DFT results

cubic Cs₂AcPuO₆ (space group Fm3̄m)
functional: r²SCAN shifted to the HSE06 gap
onset of direct absorption at 10 per μm: 3.41 eV
direct absorption at 589 nm: 0.00 per μm
efficiency of an ideal solar cell 0.5 μm thick by direct absorption: 2.1 %

cubic Li₆VO₅Cl (space group F4̄3m)
functional: r²SCAN shifted to the HSE06 gap
onset of direct absorption at 10 per μm: 5.20 eV
direct absorption at 589 nm: 0.00 per μm
efficiency of an ideal solar cell 0.5 μm thick by direct absorption: 0.0 %

cubic Mg₃B₇O₁₃Br
functional: r²SCAN shifted to the HSE06 gap
onset of direct absorption at 10 per μm: 8.37 eV
direct absorption at 589 nm: 0.00 per μm
efficiency of an ideal solar cell 0.5 μm thick by direct absorption: 0.0 %

cubic Fr₂NaAmF₆ (space group Fm3̄m)
functional: r²SCAN shifted to the HSE06 gap
onset of direct absorption at 10 per μm: 7.70 eV
direct absorption at 589 nm: 0.00 per μm
efficiency of an ideal solar cell 0.5 μm thick by direct absorption: 0.2 %

cubic NaRaH₃ (space group Pm3̄m)
functional: r²SCAN shifted to the HSE06 gap
onset of direct absorption at 10 per μm: 4.18 eV
direct absorption at 589 nm: 0.00 per μm
efficiency of an ideal solar cell 0.5 μm thick by direct absorption: 0.0 %

cubic Fr₂TlAlCl₆ (space group Fm3̄m)
functional: r²SCAN+rVV10 shifted to the HSE06 gap
onset of direct absorption at 10 per μm: 5.14 eV
direct absorption at 589 nm: 0.00 per μm
efficiency of an ideal solar cell 0.5 μm thick by direct absorption: 0.0 %

cubic Tl₂MnF₆ (space group Fm3̄m)
functional: r²SCAN+U shifted to the HSE06 gap
onset of direct absorption at 10 per μm: 4.66 eV
direct absorption at 589 nm: 0.00 per μm
efficiency of an ideal solar cell 0.5 μm thick by direct absorption: 0.0 %

cubic Fr₂YCuBr₆ (space group Fm3̄m)
functional: r²SCAN+rVV10 shifted to the HSE06 gap
onset of direct absorption at 10 per μm: 4.46 eV
direct absorption at 589 nm: 0.00 per μm
efficiency of an ideal solar cell 0.5 μm thick by direct absorption: 0.0 %